crystal; symmetry; system; theory; remark; result; experimental value
MgIrAgIn; F-43m; -; MACE-MPA-0 (machine-learned potential); -; "GH 27.62 GPa; VRH Young's modulus 76.93 GPa; elastic tensor component C11 127.8 GPa; elastic tensor component C12 115.6 GPa; elastic tensor component C44 65.72 GPa; ν_VRH 0.393"; -
WV2; Fd-3m, #227; -; r2SCAN+rVV10; -; cell volume per atom 13.9 Å³/atom; -
MgBe2HgTe4; P-42m; -; DFT-LDA; doubtful: it includes the strain energy of another functional's geometry; enthalpy of mixing ΔH_mix from the P-43m end members Be3HgTe4 and Mg3HgTe4 15.77 meV atom⁻¹; -
SrYZn; P4/nmm, #129; -; r2SCAN meta-GGA; -; ΔHf -0.14 eV per atom; -
MgGeN2O8; C2/m, #12; -; r2SCAN meta-GGA; without LO-TO splitting; top zone-centre optical mode 1328 1/cm; -
2H-WSe2; P6_3/mmc, #194; (0001) plane strained biaxially by +4.5%, remaining dimensions unchanged; evGW@r2SCAN; -; calculated minimum direct band gap 1.577 eV; unstrained WSe2 (2H, P63/mmc): smallest direct gap = 1.78 eV (single crystal, 117 K, A exciton series limit, n = 2 to 5, thickness above 200 nm, exciton absorption series)
ZnBiBr; Cmcm; -; optPBE-vdW; -; ΔHf -0.49 eV per atom; -
Hf4PtCo; P4/mmm, #123; -; HSE06 hybrid DFT; -; "DOS near EF (about ±0.2 eV) 0.496 states/eV per atom; spin polarisation near the Fermi level -10.57 %; GH 71.41 GPa; VRH Young's modulus 182.2 GPa; elastic tensor component C11 236.9 GPa; elastic tensor component C12 78.78 GPa"; -
BeHg3S4; I-42m; -; mBJ; -; harmonic mean of the directional hole effective masses 0.409 m0; -
HfZr2VN4; Pmmm, #47; -; DFT-LDA; doubtful: it includes the strain energy of another functional's geometry; ΔHf -1.92 eV per atom; -
MgSb4O8; P-1, #2; -; HSE06 hybrid DFT; -; cell volume per atom 14.5 Å³/atom; -
GeSbTe3; P21/m; -; rVV10; without LO-TO splitting; top zone-centre optical mode 168 1/cm; -